Computed values

Formula	Space group	Case	observed	Functional	Theoretical band gap [eV]
high-pressure orthorhombic FeP₄	-	-	FeP4 (monoclinic, P21/c): band gap = 0.32 eV (300 K, thermal gap, twice the resistivity activation energy, resistivity vs temperature)	HISS	2.24
Sc₄Ir₃	No. 166	(0001) face, 7.3 Å film	-	PBEsol	0.00
YZr₂N₃	No. 164	(112̄0) face, 9.8 Å film	-	HSE06	0.00
Ca₂AgN	No. 63	(110) face, 10.4 Å film	-	HISS	0.00